First-principles data

DFT-r2SCAN gives hydrogen interstitial defect in a-In-Zn-O, In/Zn = 1/3 (charge -1, hydroxyl O bonded to Zn at 2.09 Å and In at 2.24 and 2.26 Å, next O at 1.77 Å from H) (remark: a learned potential made the glass; this method's wavenumbers just missed their lab check) a calculated harmonic O-H stretch frequency of 3446 cm⁻¹, a length of the O–H bond of 0.976 Å and a Bader net charge on hydrogen of 0.56 e. DFT-r2SCAN gives hydrogen interstitial defect in a-In-Zn-O, In/Zn = 2/1 (charge +1, hydroxyl O bonded to Zn at 1.99 Å and In at 2.30 and 2.46 Å, next O at 1.99 Å from H) (remark: a learned potential made the glass; this method's wavenumbers just missed their lab check) a calculated harmonic O-H stretch frequency of 3394 cm⁻¹, a length of the O–H bond of 0.983 Å and a Bader net charge on hydrogen of 0.59 e. DFT-r2SCAN gives interstitial H in amorphous Ga-Zn oxide (Ga:Zn = 1:5) (charge -1, as a hydroxyl whose O is bonded to Zn at 1.93 Å, Zn at 2.06 Å, with the next O 1.8 Å from H) (remark: a learned potential made the glass; this method's wavenumbers just missed their lab check) a calculated harmonic O-H stretch frequency of 3281 cm⁻¹, a length of the O–H bond of 0.988 Å and a Bader net charge on hydrogen of 0.59 e. DFT-r2SCAN gives interstitial H in amorphous In-Ga-Zn oxide (In:Ga:Zn = 1:1:2) (charge -1, as a hydroxyl whose O is bonded to Ga at 1.90 Å, In at 2.22 Å, In at 2.47 Å, with the next O 1.48 Å from H) (remark: a learned potential made the glass; this method's wavenumbers just missed their lab check) a calculated harmonic O-H stretch frequency of 2334 cm⁻¹, a length of the O–H bond of 1.038 Å and a Bader net charge on hydrogen of 0.63 e.